- ZrLiSi in P-6m2: PET-OMAD-S (machine-learned potential) (remark: without LO-TO splitting) top zone-centre optical mode 553 cm⁻¹
- MgCdO2 in R3m, #160, +2.4% equibiaxial strain in (0001): r2SCAN meta-GGA (remark: without LO-TO splitting) top zone-centre optical mode 557 cm⁻¹
- CuAuSn in I4/mmm, #139: PET-OMAD-S (machine-learned potential) (remark: without LO-TO splitting) top zone-centre optical mode 179 cm⁻¹
- ZrNbGe2O8 in Immm, at 5 GPa: r2SCAN meta-GGA (remark: without LO-TO splitting) top zone-centre optical mode 824 cm⁻¹